Crystal	Symmetry	Case	Theory	Result	observed
Cs2NaCdF6	Fm-3m	-	PBEsol	volume 17.6 Å³/atom	-
CsWBr6	R-3m	+4.5% biaxial strain in the (0001) plane, other dimensions held	HSE06	computed band gap 0.00 eV	-
InLu₂O₆Sn₃	C2/m	-	MACE-MPA-0 (machine-learned potential)	shear modulus (Hill average) 39.09 GPa; Young's modulus (Hill average) 103.4 GPa; Poisson's ratio (Hill average) 0.323; longitudinal speed of sound in a polycrystal 4.425 km/s; transverse speed of sound in a polycrystal 2.264 km/s; elastic Debye temperature 295.8 K	-
hexagonal InGaO3	P63/mmc	-	LDA	computed band gap 1.76 eV	InGaO3 (β-Ga2O3 type, C2/m): band gap 3.3 eV (approximate)